Computed values

low quartz (SiO2), Tc on the Si site, total magnetization (μB): 3 for q = -2, 4 for q = -3, metastable minimum for q = -2
functional: HSE
remark: an unsure charge correction
generalised configuration coordinate offset ΔQ between the -2 and -3 charge states: 3.99 amu^½ Å
ΔR_max between charge states -2 and -3: 0.38 Å

ZrHfO4 [Pc], C–H defect pair (C_O–H_i), O site, 1 Hf + 2 Zr neighbours at a mean 2.11 Å, net moment 0 μB at charge +1 and 1 μB at charge 0
functional: HISS
remark: one charge is never the lowest (negative U)
generalised configuration coordinate offset ΔQ between the +1 and 0 charge states: 4.66 amu^½ Å
ΔR_max between charge states +1 and 0: 0.70 Å

w-AlN, Li on the Al site, total magnetization (μB): 3 for q = +1, 2 for q = 0, metastable minimum for q = 0
functional: DD-r²SCAN
remark: the spin is unsure
generalised configuration coordinate offset ΔQ between the +1 and 0 charge states: 1.32 amu^½ Å
ΔR_max between charge states +1 and 0: 0.18 Å

theta-Al2O3 [C2/m], vacant Al site, Al site type: 4 × O at mean 1.77 Å, spin polarization 1 μB at q = -2 and 0 μB at q = -3
functional: HISS
remark: an unsure charge correction
generalised configuration coordinate offset ΔQ between the -2 and -3 charge states: 1.57 amu^½ Å
ΔR_max between charge states -2 and -3: 0.16 Å